Simulation summary

An In dopant on a Hf site in baddeleyite-type hafnia (net spin 2 μB at charge +1 and 1 μB at charge 0) was studied in hybrid DFT (HSE06) (remark: the same atoms are lower as another defect; such energies were too low in their lab check), where its vertical emission energy for radiative capture of an electron by the defect in charge state +1 equals 4.17 eV.